compound; space group; functional; electron density of states mass [m_e]; effective density of conduction states at 300 K [per cm³]; distance to the next conduction band [eV]; hole mass [m_e]; hole density of states mass [m_e]; effective density of valence states at 300 K [per cm³]
platinum disulfide (PtS2); R-3m; r2SCAN+rVV10; 1.9; 6.8e+19; 1.25; 1.2; 5.4; 3.1e+20
C22H14N4O4; P-1; r2SCAN+rVV10; 7.4; 5e+20; 0.00; 3.9; 5.0; 2.8e+20